DFT results

polar tetragonal (P4mm) KNbO$_3$(001) slab between the (001) faces of two short-circuited platinum electrodes, 17 cation planes thick, ending in NbO2, fcc Pt strained to fit the film, abrupt single-domain model, at the interface that the polarization points away from by r²SCAN+rVV10 (remark: not checked against measurements) → areal number density of film O to electrode Pt contacts 12.7 per nm², d$_{min}$(O_film–Pt_electrode) 2.19 Å, average O(film)–Pt(electrode) bond length 2.19 Å, areal number density of film Nb to electrode Pt contacts 25.4 per nm², d$_{min}$(Nb_film–Pt_electrode) 2.96 Å, average Nb(film)–Pt(electrode) bond length 2.96 Å
a shorted capacitor of tetragonal (P4mm) PbTiO3 (001) between Pt(001) electrodes, 9 cation planes thick, ending in PbO, fcc Pt strained to fit the film, abrupt single-domain model, at the interface that the polarization points away from by r²SCAN+rVV10 (remark: not checked against measurements) → areal number density of film O to electrode Pt contacts 6.6 per nm², d$_{min}$(O_film–Pt_electrode) 1.99 Å, average O(film)–Pt(electrode) bond length 1.99 Å, areal number density of film Pb to electrode Pt contacts 6.6 per nm², d$_{min}$(Pb_film–Pt_electrode) 2.74 Å, average Pb(film)–Pt(electrode) bond length 2.74 Å